DFT results

We ran HSE12s on WAl5 [P6322] and found that its density of states within about 0.4 eV of the Fermi level is 0.151 states/eV per atom.